| Formula | Space group | Theory | Result |
|---|---|---|---|
| rhombohedral GaSn$_{2}$ | R$\bar{3}$m | r2SCAN meta-GGA | ω$_{p}$ 9.72 eV; v$_{F}$,rms 14.6 ×10⁵ m/s; ρ$_{0}$ × λ 7.85 ×10⁻¹⁶ Ω m²; minimum plasma energy ħω_p 9.61 eV; maximum plasma frequency 9.93 eV; ρ$_{0λ}$ along the best axis 7.77 ×10⁻¹⁶ Ω m² |
| monoclinic RbBiP$_{4}$O$_{12}$ | C2/c | r2SCAN meta-GGA | average volume per atom 13.7 Å3/atom |